DFT results

compound; symmetry; case; functional; median free path (heat carriers) [nm]; median speed (heat carriers) [km/s]; median lifetime (heat carriers) [ps]
scheelite-type CaMoO4; I41/a; at 600 K; r²SCAN; 5.0; 2.8; 1.7
Zn2MnSe3; No. 9; 300 K; r²SCAN; 170; 2.2; 72
Ni3C; R-3c; at 300 K; r²SCAN; 9.6; 2.4; 4.2
LaAuO3; No. 57; 300 K; r²SCAN; 76; 2.3; 27
CuMn3Sn2S8; No. 160; 300 K; r²SCAN; 54; 2.6; 18
W2SeS3; No. 187; 300 K; r2SCAN+rVV10; 330; 2.8; 68
ZrRuI6; No. 157; 300 K; r2SCAN+rVV10; 23; 1.5; 13
CdZnGe2P4; No. 82; 600 K; r²SCAN; 170; 2.8; 56
BaVOF4; Fdd2; at 300 K; r2SCAN+U; 5.5; 1.8; 3.0
Ni2FeTaO6; No. 146; 300 K; r2SCAN+U; 76; 3.3; 16
Sr2Cu(PO4)2; No. 12; 600 K; r²SCAN; 5.7; 2.8; 1.9
BaSiN2; No. 64; 600 K; r²SCAN; 8.4; 2.8; 4.0